ordered CdSe0.5S0.5 (I-42d, tetragonal) | r²SCAN | shear modulus μ: 16 GPa | E-modulus: 44 GPa
Co4Al2O9 (P-3c1), (0001) surface, no spin | r²SCAN | specific surface energy: 2.25 J/m^2